First-principles data

When Al-site B (B_Al) in ordered In₀.₂₅Al₀.₇₅As [#215] (chemically ordered alloy) is calculated with r2SCAN with HSE06 band edges, the sole stable charge state is 0.00 e.
We ran r2SCAN+rVV10 with HSE06 band edges on As-site Sc (Sc_As) in As₂Se₃ [#12] (Wyckoff position 4i, 6-fold coordinated by Se, average bond length 2.68 Å) (remark: a further charge may be stable; this method missed its lab check) and found that its sole stable charge state is 0.00 e.